Task: estimate the r2SCAN result for P trapped at a vacancy of Al in Ni2Al3 [P-3m1] (the lowest of the inequivalent Al sites, P next to 5 Ni and 6 Al).
Answer: vibrational energy ħω of P in the fixed host (lowest of three modes) 27 meV, vibrational energy ħω of P in the fixed host (middle of three modes) 27 meV and vibrational energy ħω of P in the fixed host (highest of three modes) 36 meV